First-principles data

Q: What does r2SCAN+U give for MnV5O12 [P1]?
A: The mass density is 4.73 g/cc.

Q: What does r2SCAN+rVV10 give for cubic ZnIn2S4 [Fd-3m]?
A: The mass density is 4.72 g/cc, the energy above the convex hull of competing phases is -9 meV/atom and the energy of cohesion is 3.59 eV/atom.
When it is measured, the density is 4.74 g/cm³ (spinel, prepared at 40 kbar and 670 K, quenched).

Q: What does r²SCAN give for Ti2InN [R-3m]?
A: The mass density is 6.50 g/cc, the energy above the convex hull of competing phases is 37 meV/atom, the energy of cohesion is 5.31 eV/atom and the DOS(E_F) is 0.60 per eV per atom.
In the lab, Ti2InN (P63/mmc) shows a density of 6.54 g/cm³ (theoretical density from lattice parameters).

Task: estimate the r²SCAN result for Li2LaScMg2Sb4 [P-3m1].
Answer: mass density 4.56 g/cc, energy above the convex hull of competing phases 75 meV/atom, energy of cohesion 3.35 eV/atom and DOS(E_F) 0.05 per eV per atom

Q: What does r2SCAN+rVV10 give for BiWO4F [P21/c]?
A: The mass density is 7.59 g/cc, the energy above the convex hull of competing phases is 42 meV/atom and the energy of cohesion is 5.49 eV/atom.

Q: What does r²SCAN give for Li6Mg2SnSe6 [R-3]?
A: The mass density is 3.80 g/cc, the energy above the convex hull of competing phases is 51 meV/atom and the energy of cohesion is 3.35 eV/atom.

Task: estimate the r²SCAN result for Ge1 Hf1 I6 [R3].
Answer: mass density 5.10 g/cc, energy above the convex hull of competing phases -24 meV/atom and energy of cohesion 3.02 eV/atom

Task: estimate the r²SCAN result for Cu3 Pd2 [I4/mmm].
Answer: mass density 10.40 g/cc, energy above the convex hull of competing phases 6 meV/atom, energy of cohesion 4.09 eV/atom and DOS(E_F) 0.26 per eV per atom

Task: estimate the r²SCAN result for La3Al2I4 [P-3m1].
Answer: mass density 4.84 g/cc, energy above the convex hull of competing phases 21 meV/atom, energy of cohesion 3.97 eV/atom and DOS(E_F) 0.49 per eV per atom

Q: What does GGA-PBEsol give for LuPd2Cu2 [Cmmm]?
A: The mass density is 11.55 g/cc, the energy above the convex hull of competing phases is 56 meV/atom and the DOS(E_F) is 0.28 per eV per atom.

Q: What does r²SCAN give for C1 N2 Na7 [C2/m]?
A: The mass density is 1.36 g/cc, the energy above the convex hull of competing phases is 18 meV/atom, the energy of cohesion is 2.74 eV/atom and the DOS(E_F) is 0.22 per eV per atom.

Q: What does r²SCAN give for Gd2 O12 W3 [Pbcn]?
A: The mass density is 4.73 g/cc, the energy above the convex hull of competing phases is 32 meV/atom and the energy of cohesion is 6.69 eV/atom.
As measured, Gd2 O12 W3 (C2/c) has a density of 7470 kg/m³.

Q: What does r²SCAN give for Al6 Be5 O14 [P2_1]?
A: The mass density is 3.53 g/cc and the energy of cohesion is 6.31 eV/atom.

Task: estimate the r²SCAN result for SrZnSbH [R-3m].
Answer: mass density 4.85 g/cc, energy above the convex hull of competing phases 159 meV/atom and energy of cohesion 2.63 eV/atom

Q: What does r2SCAN+rVV10 give for Hg2In4P5Se [Cm]?
A: The mass density is 5.86 g/cc, the energy above the convex hull of competing phases is 98 meV/atom, the energy of cohesion is 2.90 eV/atom and the DOS(E_F) is 0.28 per eV per atom.

Task: estimate the r²SCAN result for O1 Sc3 [P6_322].
Answer: mass density 3.52 g/cc, energy above the convex hull of competing phases 33 meV/atom and DOS(E_F) 0.91 per eV per atom

Q: What does r²SCAN give for Br8 I6 Zr7 [R3]?
A: The mass density is 5.46 g/cc, the energy above the convex hull of competing phases is 26 meV/atom and the energy of cohesion is 4.04 eV/atom.

Q: What does r²SCAN give for TiV3O [P4/nmm]?
A: The mass density is 6.05 g/cc, the energy above the convex hull of competing phases is -12 meV/atom, the energy of cohesion is 5.44 eV/atom and the DOS(E_F) is 0.92 per eV per atom.

Task: estimate the r2SCAN+rVV10 result for Ca2 F15 Ge3 [P1].
Answer: mass density 3.66 g/cc, energy above the convex hull of competing phases 7 meV/atom and energy of cohesion 4.66 eV/atom

Q: What does r²SCAN give for Cu2 In3 Sn1 [P4/nmm]?
A: The mass density is 7.77 g/cc, the energy of cohesion is 3.08 eV/atom and the DOS(E_F) is 0.305 per eV per atom.

Q: What does r²SCAN give for Co1 Si1 Th1 [P6_3/mmc]?
A: The mass density is 9.17 g/cc, the energy above the convex hull of competing phases is 62 meV/atom, the energy of cohesion is 5.72 eV/atom and the DOS(E_F) is 0.75 per eV per atom.

Task: estimate the r2SCAN+rVV10 result for Bi1 Ca1 Li2 Pb1 Pd2 Y1 [P-4m2].
Answer: mass density 8.07 g/cc, energy above the convex hull of competing phases 98 meV/atom and energy of cohesion 3.75 eV/atom

Task: estimate the r2SCAN+U result for Na2 Ni1 O4 Pb1 [C2/c].
Answer: mass density 6.58 g/cc and energy above the convex hull of competing phases 16 meV/atom

Q: What does r²SCAN give for ReAlGe [I4mm]?
A: The mass density is 11.12 g/cc, the energy above the convex hull of competing phases is -23 meV/atom and the energy of cohesion is 5.27 eV/atom.

Task: estimate the r2SCAN+U result for CuMoO4 [P21/c].
Answer: mass density 3.85 g/cc and energy above the convex hull of competing phases 56 meV/atom

Q: What does r²SCAN give for Ir1 Nb1 Ni1 [Pnma]?
A: The mass density is 13.27 g/cc, the energy above the convex hull of competing phases is 58 meV/atom, the energy of cohesion is 6.50 eV/atom and the DOS(E_F) is 0.67 per eV per atom.

Task: estimate the r²SCAN result for Co4Cr2O9 [P-3c1].
Answer: mass density 6.06 g/cc, energy above the convex hull of competing phases 29 meV/atom and energy of cohesion 5.10 eV/atom

Task: estimate the r²SCAN result for La1 Zn2 [P6/mmm].
Answer: mass density 6.53 g/cc, energy of cohesion 2.66 eV/atom and DOS(E_F) 0.916 per eV per atom

Task: estimate the r2SCAN+U result for Ag1 Co2 Cu1 O4 [R-3m].
Answer: mass density 7.07 g/cc and energy above the convex hull of competing phases 14 meV/atom

Q: What does GGA-PBEsol give for Co1 Ni4 Si8 Zn2 [R-3m]?
A: The mass density is 5.51 g/cc, the energy above the convex hull of competing phases is 39 meV/atom and the DOS(E_F) is 0.31 per eV per atom.

Q: What does r2SCAN+U give for BaCuO2(O2) [P-1]?
A: The mass density is 4.89 g/cc and the energy above the convex hull of competing phases is 54 meV/atom.

Task: estimate the r²SCAN result for Ag1 Cu3 P8 [P1].
Answer: mass density 4.50 g/cc, energy above the convex hull of competing phases 22 meV/atom and energy of cohesion 3.60 eV/atom